Simulation summary

Calculations on an In atom (bonded to 6 O at 2.11 to 2.40 Å) in a-InGaZnO4 at a low density of 5.24 g/cm³ (quenched structure 1, no defects) with HSE06 on r2SCAN geometries (remark: such values missed their lab check, which had only other elements; a learned potential made the glass; the sign means little, as η is near 1) yield a quadrupole coupling C_Q of ¹¹⁵In of -110 MHz.